Simulation summary

## TiHF$_{3}$ + BH$_{3}$ → TiH$_{2}$F$_{2}$ + BH$_{2}$F (gas-phase ligand exchange)
CCSD(T)//ωB97X-D3(BJ) results
remark: not checked against measurements
ΔH$_{rxn}$ at 298 K: 70.1 kJ mol⁻¹

## formation of W(HCOO)(OH)Cl$_{4}$ from WOCl$_{4}$ and HCOOH via gas-phase addition
PBE0-D3(BJ)//ωB97X-D3(BJ) results
remark: not checked against measurements
ΔH$_{rxn}$ at 298 K: 30.2 kJ mol⁻¹

## gas-phase protolysis Ti(N(CH3)2)3Cp + HI → Ti(N(CH3)2)2CpI + HN(CH3)2
ωB97M-V//ωB97X-D3(BJ) results
remark: this method missed its lab check on transition metals' reaction enthalpies
ΔH$_{rxn}$ at 298 K: -102.0 kJ mol⁻¹
Δ$_{r}$G(100 °C, 1 bar): -108.5 kJ mol⁻¹
Δ$_{r}$G(200 °C, 1 bar): -110.3 kJ mol⁻¹
Δ$_{r}$G(300 °C, 1 bar): -111.9 kJ mol⁻¹
Δ$_{r}$G(400 °C, 1 bar): -113.5 kJ mol⁻¹

## gas-phase reaction of Pt(CH$_{2}$CHCH$_{2}$)$_{2}$ with CH$_{4}$ giving the oxidative-addition product PtH(CH$_{2}$CHCH$_{2}$)$_{2}$(CH$_{3}$)
r2SCAN-D4//ωB97X-D3(BJ) results
remark: the same calculation in ωB97M-V missed its lab check on transition metals' reaction enthalpies; a species has a lower, rearranged form
ΔH$_{rxn}$ at 298 K: 99.7 kJ mol⁻¹

## gas-phase proton-transfer reaction ZrH$_{2}$Cl$_{2}$ + H$_{2}$ → ZrH$_{3}$Cl + HCl
ωB97M-V//ωB97X-D3(BJ) results
remark: this method missed its lab check on transition metals' reaction enthalpies
ΔH$_{rxn}$ at 298 K: 203.9 kJ mol⁻¹
Δ$_{r}$G(100 °C, 1 bar): 196.7 kJ mol⁻¹
Δ$_{r}$G(200 °C, 1 bar): 194.8 kJ mol⁻¹
Δ$_{r}$G(300 °C, 1 bar): 193.0 kJ mol⁻¹
Δ$_{r}$G(400 °C, 1 bar): 191.3 kJ mol⁻¹

## gas-phase ligand exchange via proton transfer Ta(CH$_{3}$)$_{3}$Cl$_{2}$ + CH$_{3}$C(O)OH → Ta(CH$_{3}$C(O)O)(CH$_{3}$)$_{3}$Cl + HCl
PW6B95-D3(BJ)//ωB97X-D3(BJ) results
remark: the same calculation in ωB97M-V missed its lab check on transition metals' reaction enthalpies
ΔH$_{rxn}$ at 298 K: 7.7 kJ mol⁻¹

## gas-phase oxidative addition IrCp(CO) + Cl2 → IrCpCl2(CO)
PBE0-D3(BJ)//ωB97X-D3(BJ) results
remark: the same calculation in ωB97M-V missed its lab check on transition metals' reaction enthalpies; strong spin-orbit coupling is left out
ΔH$_{rxn}$ at 298 K: -396.0 kJ mol⁻¹

## In(C$_{2}$H$_{5}$)Cl$_{2}$ + Zn(C$_{2}$H$_{5}$)$_{2}$ → In(C$_{2}$H$_{5}$)$_{2}$Cl + Zn(C$_{2}$H$_{5}$)Cl (gas-phase ligand exchange)
ωB97M-V//ωB97X-D3(BJ) results
remark: not checked against measurements
ΔH$_{rxn}$ at 298 K: -35.7 kJ mol⁻¹
Δ$_{r}$G(100 °C, 1 bar): -34.9 kJ mol⁻¹
Δ$_{r}$G(200 °C, 1 bar): -34.8 kJ mol⁻¹
Δ$_{r}$G(300 °C, 1 bar): -34.7 kJ mol⁻¹
Δ$_{r}$G(400 °C, 1 bar): -34.7 kJ mol⁻¹

## the gas-phase addition WOF4 + SiCl(CH3)3 → W(Si(CH3)3(O))ClF4
PW6B95-D3(BJ)//ωB97X-D3(BJ) results
remark: not checked against measurements
ΔH$_{rxn}$ at 298 K: -51.9 kJ mol⁻¹

## gas-phase ligand exchange SiH(N(CH3)2)3 + Zn(C2H5)2 → SiH(CH2CH3)(N(CH3)2)2 + Zn(N(CH3)2)(C2H5)
ωB97M-V//ωB97X-D3(BJ) results
remark: not checked against measurements
ΔH$_{rxn}$ at 298 K: 33.0 kJ mol⁻¹
Δ$_{r}$G(100 °C, 1 bar): 25.6 kJ mol⁻¹
Δ$_{r}$G(200 °C, 1 bar): 23.8 kJ mol⁻¹
Δ$_{r}$G(300 °C, 1 bar): 22.2 kJ mol⁻¹
Δ$_{r}$G(400 °C, 1 bar): 20.5 kJ mol⁻¹

## gas-phase oxidative addition Pt(acac)2 + CH4 → PtH(acac)2(CH3), acac: acetylacetonate
r2SCAN-D4//ωB97X-D3(BJ) results
remark: the same calculation in ωB97M-V missed its lab check on transition metals' reaction enthalpies
ΔH$_{rxn}$ at 298 K: 43.5 kJ mol⁻¹

## gas-phase reaction of Nb(N(CH$_{3}$)$_{2}$)5 with HCOOH to form Nb(N(CH$_{3}$)$_{2}$)4(HCOO) and HN(CH$_{3}$)$_{2}$
r2SCAN-D4//ωB97X-D3(BJ) results
remark: the same calculation in ωB97M-V missed its lab check on transition metals' reaction enthalpies
ΔH$_{rxn}$ at 298 K: -102.2 kJ mol⁻¹

## gas-phase protolysis TaHCp2(OH)2 + H2O → TaCp2(OH)3 + H2
PW6B95-D3(BJ)//ωB97X-D3(BJ) results
remark: the same calculation in ωB97M-V missed its lab check on transition metals' reaction enthalpies
ΔH$_{rxn}$ at 298 K: -41.2 kJ mol⁻¹

## the gas-phase oxidative addition W(CO)5 + HF → WHF(CO)5
ωB97M-V//ωB97X-D3(BJ) results
remark: this method missed its lab check on transition metals' reaction enthalpies; the path may end in a higher isomer of the product
ΔH$_{rxn}$ at 298 K: -81.4 kJ mol⁻¹
Δ$_{r}$G(100 °C, 1 bar): -34.0 kJ mol⁻¹
Δ$_{r}$G(200 °C, 1 bar): -21.2 kJ mol⁻¹
Δ$_{r}$G(300 °C, 1 bar): -8.6 kJ mol⁻¹
Δ$_{r}$G(400 °C, 1 bar): 3.9 kJ mol⁻¹

## vapor-phase conversion of SiH(CH$_{3}$)$_{2}$(N(CH$_{3}$)$_{2}$) to Si(CH$_{3}$)$_{3}$(N(CH$_{3}$)$_{2}$) through ligand exchange with Al(CH$_{3}$)$_{3}$ (coproduct AlH(CH$_{3}$)$_{2}$)
PBE0-D3(BJ)//ωB97X-D3(BJ) results
remark: not checked against measurements
ΔH$_{rxn}$ at 298 K: -2.9 kJ mol⁻¹

## gas-phase oxygen transfer NbHCp2 + N2O → NbH(O)Cp2 + N2
PBE0-D3(BJ)//ωB97X-D3(BJ) results
remark: the same calculation in ωB97M-V missed its lab check on transition metals' reaction enthalpies
ΔH$_{rxn}$ at 298 K: -370.6 kJ mol⁻¹

## gas-phase proton-transfer reaction MoH$_{3}$Cl$_{2}$ + H$_{2}$ → MoH$_{4}$Cl + HCl
ωB97M-V//ωB97X-D3(BJ) results
remark: this method missed its lab check on transition metals' reaction enthalpies
ΔH$_{rxn}$ at 298 K: 139.1 kJ mol⁻¹
Δ$_{r}$G(100 °C, 1 bar): 129.8 kJ mol⁻¹
Δ$_{r}$G(200 °C, 1 bar): 127.4 kJ mol⁻¹
Δ$_{r}$G(300 °C, 1 bar): 125.1 kJ mol⁻¹
Δ$_{r}$G(400 °C, 1 bar): 122.8 kJ mol⁻¹

## the gas-phase abstraction AlH(CH3)2 + F → AlH(CH2)(CH3) + HF
PBE0-D3(BJ)//ωB97X-D3(BJ) results
ΔH$_{rxn}$ at 298 K: -149.8 kJ mol⁻¹

## gas-phase reaction MoOCl3 + (CH3)2NNH2 → MoO(CH3N(CH3)NH)Cl2 + HCl
r2SCAN-D4//ωB97X-D3(BJ) results
remark: the same calculation in ωB97M-V missed its lab check on transition metals' reaction enthalpies
ΔH$_{rxn}$ at 298 K: -43.9 kJ mol⁻¹

## gas-phase protolysis TaH3Cp2 + CH3CH2OH → TaH3(CH3CH2O)Cp + CpH
r2SCAN-D4//ωB97X-D3(BJ) results
remark: the same calculation in ωB97M-V missed its lab check on transition metals' reaction enthalpies
ΔH$_{rxn}$ at 298 K: 63.3 kJ mol⁻¹

## gas-phase abstraction pathway from Al(C$_{2}$H$_{5}$)$_{3}$ + H to Al(C$_{2}$H$_{4}$)(C$_{2}$H$_{5}$)$_{2}$ + H$_{2}$
PBE0-D3(BJ)//ωB97X-D3(BJ) results
ΔH$_{rxn}$ at 298 K: -71.2 kJ mol⁻¹

## HfI$_{4}$ + SiHCl$_{3}$ → Hf(SiCl$_{3}$)I$_{3}$ + HI (silylation, gas phase)
PBE0-D3(BJ)//ωB97X-D3(BJ) results
remark: not checked against measurements; an atom bridges the metal and another atom in the product
ΔH$_{rxn}$ at 298 K: 169.0 kJ mol⁻¹

## gas-phase reaction Al(CH3CH(CH3)O)(CH3)2 + Si(NH2)(OSiH3)3 → Al(CH3CH(CH3)O)(CH3)(NH2) + Si(CH3)(OSiH3)3, second reactant: a molecular model of an amino group on oxide; surface modeled: silicon oxynitride
PBE0-D3(BJ)//ωB97X-D3(BJ) results
remark: not checked against measurements
ΔH$_{rxn}$ at 298 K: -30.2 kJ mol⁻¹

## gas-phase oxidative addition Rh(hfac)(CO)$_{2}$ + NH$_{3}$ → RhH(hfac)(NH$_{2}$)(CO)$_{2}$, hfac: hexafluoroacetylacetonate
ωB97M-V//ωB97X-D3(BJ) results
remark: this method missed its lab check on transition metals' reaction enthalpies
ΔH$_{rxn}$ at 298 K: 113.6 kJ mol⁻¹
Δ$_{r}$G(100 °C, 1 bar): 167.7 kJ mol⁻¹
Δ$_{r}$G(200 °C, 1 bar): 182.3 kJ mol⁻¹
Δ$_{r}$G(300 °C, 1 bar): 196.6 kJ mol⁻¹
Δ$_{r}$G(400 °C, 1 bar): 210.8 kJ mol⁻¹